Simulation summary

HSE06 predicts that NbTaAl in Imma, #74 has a lowest zone-center optical phonon frequency (negative if imaginary) of 53.87 cm⁻¹.
r2SCAN gives K2BeGeTe4 in I-4, #82 (+2% equibiaxial strain in (001)) a lowest zone-center optical phonon frequency (negative if imaginary) of 37.71 cm⁻¹, a direction-averaged optical dielectric constant of 6.870 and a direction-averaged n(0) of 2.621.
HSE06 predicts that NiZn2 in P-3m1, #164 has a lowest zone-center optical phonon frequency (negative if imaginary) of 90.20 cm⁻¹.
r2SCAN predicts that RbSrSb in P4/nmm, #129 has a lowest zone-center optical phonon frequency (negative if imaginary) of 30.34 cm⁻¹.
PBEsol predicts that Pd4InGaAl4 in C2/m (at 3 GPa) has a lowest zone-center optical phonon frequency (negative if imaginary) of 57.29 cm⁻¹.
PBEsol predicts that Mg2Y2LuIn in P-3m1, #164 (+0.75% equibiaxial strain in (0001)) has a lowest zone-center optical phonon frequency (negative if imaginary) of 74.22 cm⁻¹.
MACE-MPA-0 (machine-learned potential) gives Hf2Rh6C in Fm-3m, #225 a lowest zone-center optical phonon frequency (negative if imaginary) of 82.66 cm⁻¹.
PBEsol gives CsCaP in P4/nmm, #129 (under 4 GPa pressure) a lowest zone-center optical phonon frequency (negative if imaginary) of 59.97 cm⁻¹, a direction-averaged optical dielectric constant of 6.398 and a direction-averaged n(0) of 2.530.
r2SCAN gives LaCO3F in P-62m, #189 (under +2.4% shear between [0001] and [11-20]) a lowest zone-center optical phonon frequency (negative if imaginary) of 54.50 cm⁻¹, a direction-averaged optical dielectric constant of 3.104 and a direction-averaged n(0) of 1.762.
MACE-MPA-0 (machine-learned potential) gives MnGaGe in P4/nmm (-2.4% uniaxial strain along [100]) a lowest zone-center optical phonon frequency (negative if imaginary) of 93.65 cm⁻¹.
PBEsol predicts that stannite-type Cu2CdGeTe4 has a lowest zone-center optical phonon frequency (negative if imaginary) of 41.38 cm⁻¹.
PET-MAD-S 1.6+D3(BJ) (machine-learned potential) predicts that Mg2CdHg4S7 in R3m, #160 (+1% equibiaxial strain in (0001)) has a lowest zone-center optical phonon frequency (negative if imaginary) of 15.83 cm⁻¹.